Computed values

According to HSE06, ZrTiRu (I4mm, No. 107) has a DOS near E_F (about ±0.2 eV) of 0.716 states/eV per atom and an average electron speed at the Fermi level of 3.750 10⁵ m/s.
At the r2SCAN level, La₂Ga₂O₂Se₃S (Pmc2₁, No. 26) (remark: without LO-TO splitting) shows a highest phonon wavenumber at q = 0 (without LO–TO splitting) of 676 1/cm.
According to PET-MAD-S 1.6 (machine-learned potential), Sn₂GeC₅ (Pm, No. 6) (remark: without LO-TO splitting) has a highest phonon wavenumber at q = 0 (without LO–TO splitting) of 1740 1/cm.
At the PBEsol level, HfRu₃N₄ (Pm3̄m, No. 221) shows an elastic constant C44 of 0.82 GPa, a largest single-site spin moment (m_max) of 0.610 μB and a Poisson's ratio (Voigt–Reuss–Hill average) of 0.442.
At the HSE06 level, Cs₂K₂AuCl₃ (P4/mmm, No. 123) shows a ρ_calc of 3.320 g/cm^3, a ⟨d_NN⟩ of 3.431 Å, an a-axis lattice constant of 6.863 Å, a length of lattice vector c of 6.876 Å, an average nearest-neighbor distance around K (CN = 6) of 3.434 Å and an average nearest-neighbor distance around Cs (CN = 6) of 3.434 Å.
At the MACE-MPA-0 (machine-learned potential) level, tricobalt nitride (P6₃22, No. 182) (under uniaxial strain of -0.75% in the [0001] direction) shows a V/N of 9.4 Å3/atom.
According to HSE06, GaAlAsSb (Pmc2₁, No. 26) (remark: without LO-TO splitting) has a highest phonon wavenumber at q = 0 (without LO–TO splitting) of 356 1/cm.
According to PBEsol, AgGaSiSe4 (I-4) has a V/N of 24.6 Å3/atom.